Within rev-vdW-DF2, YbGePCl (space group R3m) is found to have a mean atomic volume of 24 Å^3/atom.
Within DFT-r2SCAN, MoVNbO<sub>8</sub> (space group Cm) (-1% uniaxial strain along [001]) is found to have a mean atomic volume of 13 Å^3/atom.